r2SCAN gives ordered Hf₀.₇₅Ti₀.₂₅N in R3̄m a ratio of absorption cross-section to particle volume for a small sphere suspended in water at wavelengths of 400 to 700 nm of 61 μm²/μm³ and a ratio of absorption cross-section to particle volume for a small sphere suspended in water at wavelengths of 700 to 1350 nm of 0.94 μm²/μm³. r2SCAN gives Cs3MnH6 in Fm-3m an electronic density of states at the Fermi level N(EF) of 0.22 per eV per atom.